Simulation summary

1. monoclinic BClBrI (space group P21/m), pressure: 3 GPa: HSE06+D3 calculated minimum direct energy gap 4.139 eV
2. 2H-WTe2: r²SCAN+rVV10 calculated minimum direct energy gap 1.062 eV
3. monoclinic ordered Ba0.5Sr0.5Pb2Te3 (space group C2/m), -3.6% [010] uniaxial strain: r²SCAN+SOC calculated minimum direct energy gap 0.835 eV
4. Ba4SbCl5 (space group Immm), on the lattice of Ba4AsCl5: DD-PBE0 calculated minimum direct energy gap 2.554 eV